{"compound": "saddle point for the gas-phase Al(CH3)2Cl + SiH2I2 → Al(CH3)ClI + SiH2ICH3 ligand-exchange reaction", "system": "singlet pathway", "method": "ωB97X-D3(BJ)", "abs(ν_imag) [cm-1]": 219, "d(Al–Si) of the additional bond between the reactants [Å]": 2.83, "MBO of the extra Al–Si bond between the two reactants": 0.16, "sum of Hirshfeld atomic charges Σq over the fragment from reactant 1 [e]": -0.01}